I-terminated Si(100)-(2×1) (one I per dimer atom), etch step (*Si)2(*SiI)SiI + F2(g) → (*Si)2SiIF + *SiIF (F2 breaking the Si-Si dimer bond), in-plane cell area of 1.18 nm² | HSE06-D3(BJ)//r²SCAN+rVV10 (remark: includes the strain of a crowded layer; its k-points omit Γ, so the gap may be too wide) | calculated band gap of the thin slab before the reaction step, including surface states 1.85 eV | energy of the highest occupied state of the initial slab, referenced to vacuum -5.84 eV | energy of the lowest unoccupied state of the initial slab, referenced to vacuum -3.99 eV
hydroxylated α-Al<sub>2</sub>O<sub>3</sub>(0001) slab with a terminal OH density of 5.1 nm⁻² and a bridging OH density of 5.1 nm⁻², etch step *Al + *OH + HCl(g) → *Al-Cl + H2O(g) (HCl turning OH into H2O), in-plane cell area of 1.37 nm² | HSE06-D3(BJ)//r²SCAN+rVV10 (remark: the saddle covers only a later part of the step) | calculated E<sub>gap</sub> (thin slab, incl. surface states, TS) 6.29 eV
α-cristobalite SiO<sub>2</sub>(101) surface with 4.9 single silanols/nm², etch step (*NH)Si(CH3)3 + H2O(g) → *NH2 + Si(CH3)3(OH)(g) (H2O breaking the last Si-N back bond), in-plane cell area of 1.63 nm² | HSE06-D3(BJ)//r²SCAN+rVV10 | calculated band gap of the thin slab before the reaction step, including surface states 6.23 eV | energy of the highest occupied state of the initial slab, referenced to vacuum -7.44 eV | energy of the lowest unoccupied state of the initial slab, referenced to vacuum -1.21 eV | calculated E<sub>gap</sub> (thin slab, incl. surface states, TS) 5.71 eV | calculated E<sub>g</sub> (thin slab with surface states, after the step, any gaseous product desorbed) 6.14 eV | vacuum-aligned highest occupied level of the product slab, free of gaseous products -7.35 eV